1. Na₄B₂O₅ in C2/c: DFT (r2SCAN) shear modulus 29 GPa, Young's modulus (Y) 74 GPa
2. Na₃Ni₂O₆ in C2/m: DFT (r2SCAN) shear modulus 55 GPa, Young's modulus (Y) 141 GPa
3. ScVCoB6 in Pmma: DFT (r2SCAN) shear modulus 212 GPa, Young's modulus (Y) 498 GPa
4. LiNbO3-type LiOsO3 in R3c: DFT (r2SCAN) shear modulus 101 GPa, Young's modulus (Y) 253 GPa
5. AgBiTeSe in R3m: r2SCAN+rVV10 shear modulus 22 GPa, Young's modulus (Y) 58 GPa
6. Hf₃Pd₄P₄ in Pm: DFT (r2SCAN) shear modulus 68 GPa, Young's modulus (Y) 177 GPa
7. LiTi₉Co₂C₉ in P4/mmm: DFT (r2SCAN) shear modulus 135 GPa, Young's modulus (Y) 335 GPa
8. Fe₃Mo₂O₉ in P2₁: r2SCAN+U shear modulus 39 GPa, Young's modulus (Y) 108 GPa
9. Fr₂HgO₂ in I4/mmm: DFT (r2SCAN) shear modulus 9 GPa, Young's modulus (Y) 23 GPa
10. Cs₂SiH₆ in Fm3̄m: DFT (r2SCAN) shear modulus 9 GPa, Young's modulus (Y) 23 GPa
11. GdAlO3 perovskite in Pnma: DFT (r2SCAN) shear modulus 123 GPa, Young's modulus (Y) 307 GPa; vs observed: shear modulus 120 GPa (perovskite, isotropic aggregate value)
12. Sc3Ga5O12 in Ia-3d: DFT (r2SCAN) shear modulus 86 GPa, Young's modulus (Y) 223 GPa
13. Ba₃Fe₂ZrTi₂Ge₂N₆ in P4/nmm: DFT (PBEsol) shear modulus 54 GPa, Young's modulus (Y) 142 GPa
14. CuBeO2 in P-4m2: r2SCAN+U shear modulus 54 GPa, Young's modulus (Y) 149 GPa
15. YMgRh₂IrZn in P3m1: DFT (r2SCAN) shear modulus 53 GPa, Young's modulus (Y) 142 GPa
16. Ba₄TiNb₃O₁₂ in Im3̄m: DFT (r2SCAN) shear modulus 104 GPa, Young's modulus (Y) 263 GPa
17. MgC₂ in P4₂/mnm: r2SCAN+rVV10 shear modulus 29 GPa, Young's modulus (Y) 79 GPa
18. Co₂ZnB in P6̄m2: DFT (r2SCAN) shear modulus 90 GPa, Young's modulus (Y) 232 GPa
19. CrO₂ in Pmmn: r2SCAN+rVV10 shear modulus 61 GPa, Young's modulus (Y) 148 GPa
20. KCuNiF6 in F-43m: r2SCAN+U shear modulus 53 GPa, Young's modulus (Y) 135 GPa
21. BiOF in P2₁3: DFT (r2SCAN) shear modulus 25 GPa, Young's modulus (Y) 61 GPa
22. ZnMoO₃ in C2/c: r2SCAN+U shear modulus 74 GPa, Young's modulus (Y) 199 GPa
23. Rb₂Ti₂C₉S₄ in P3̄m1: DFT (r2SCAN) shear modulus 37 GPa, Young's modulus (Y) 94 GPa
24. Ti₃MoMn₄ in Im3̄m: DFT (r2SCAN) shear modulus 73 GPa, Young's modulus (Y) 193 GPa